Simulation summary

PBEsol predicts that W₃NbSi₈ (space group P4/mmm, No. 123) has a formation enthalpy of -0.48 eV per atom. r²SCAN+SOC gives Pd₃AgCu₂ (space group P4/mmm, No. 123) a formation enthalpy of -0.10 eV per atom. r2SCAN gives Rh₃PtB₄ (space group C222, No. 21) a formation enthalpy of -0.01 eV per atom. PBEsol gives In₂GaB₆ (space group R-3m, No. 166) a formation enthalpy of 0.48 eV per atom. PET-OMat-S (machine-learned potential) gives MgAg₂SnS₄ (space group I-4, No. 82) a formation enthalpy of -0.56 eV per atom. SCAN predicts that AgInSnSe₄ (space group I-4, No. 82) (remark: doubtful: it includes the strain energy of another functional's geometry) has a formation enthalpy of -0.42 eV per atom. r²SCAN+D4 gives Li₃H₃N₂ (space group Pm, No. 6) a formation enthalpy of -0.57 eV per atom. PBEsol predicts that Nb2CSi (space group Pmm2) has a formation enthalpy of -0.21 eV per atom. vdW-DF3-opt2 gives Mo₃C₂ (space group R-3c, No. 167) a formation enthalpy of -0.14 eV per atom. When Mo3C2 (phase not stated) is measured, the formation enthalpy is -64 kJ/mol. r²SCAN+SOC predicts that LaMo₂Si₂C (space group P4/mmm, No. 123) has a formation enthalpy of -0.53 eV per atom. HSE06 predicts that ZrRu₃O₈ (space group Immm, No. 71) (remark: doubtful: it includes the strain energy of another functional's geometry) has a formation enthalpy of -1.50 eV per atom. LDA gives PtTi₂S₃Se₃ (space group P3m1, No. 156) (remark: doubtful: it includes the strain energy of another functional's geometry) a formation enthalpy of -1.00 eV per atom. r²SCAN+D3(BJ)-ATM+SOC gives K₃Ag₃BiP (space group R3m, No. 160) a formation enthalpy of -0.35 eV per atom. PBEsol gives LaPd2Ga (space group R-3m) a formation enthalpy of -0.82 eV per atom. SevenNet-0 (machine-learned potential) gives La₃Fe₂RuCo₆ (space group C2/m, No. 12) a formation enthalpy of -0.07 eV per atom. TM gives In₃Ga₄P₇ (space group R3m, No. 160) (remark: doubtful: it includes the strain energy of another functional's geometry) a formation enthalpy of -0.24 eV per atom.